First-principles data

triclinic Ni5Pt2Zn2 (P-1, No. 2) by r2SCAN -> volume 12.2 Å³ per atom
rhombohedral Ba2NiTcO6 (R-3m, No. 166) by r2SCAN+U -> nearest neighbours (Tc–O) 1.91 Å, nearest neighbours (Ni–O) 2.01 Å, nearest neighbours (Ba–O) 2.84 Å
Nd2NF3 (C2/m) by r2SCAN shifted to the HSE06 gap (remark: 4f levels left out) -> onset of direct absorption at 1 per μm 4.69 eV, theoretical onset above band gap 0.65 eV, onset of direct absorption at 10 per μm 4.96 eV, direct absorption at 589 nm 0.00 per μm, efficiency of an ideal solar cell 0.5 μm thick by direct absorption 0.0 %
tetragonal Cs2RbPdF6 (I4/mmm, No. 139) by r2SCAN -> volume 20.3 Å³ per atom